DFT results

## AlInO3 [R3c, #161], -1% (0001) biaxial strain
GGA-PBEsol results
lowest optical phonon frequency at Γ (imaginary shown as negative): 147.3 cm^-1
average electronic part of the relative permittivity: 4.213
mean long-wavelength refractive index: 2.053
n_e − n_o: -0.060

## Ag3Al3Co [R3m, #160]
EAM (force field) results
remark: without LO-TO splitting
highest-frequency Γ mode without LO–TO splitting: 278 cm^-1